First-principles data

* Si₄TaTi [F222], V_Ti⁰, 36 atoms per supercell, pure elements as reference: MACE-MPA-0 (machine-learned potential) formation energy E_f 3.5 eV
* rock-salt NbC [Fm-3m], neutral C vacancy, 54-atom cell, C-rich: r²SCAN (remark: doubtful) formation energy E_f 0.2 eV